First-principles data

monoclinic nickel rhodium silicide (Ni<sub>3</sub>RhSi<sub>4</sub>) (Pm) was studied in r2SCAN, where its net magnetic moment μ equals 0.00 Bohr magnetons per atom. Within r2SCAN, Ga2CS (I-42d) is found to have a net magnetic moment μ of 0.00 Bohr magnetons per atom.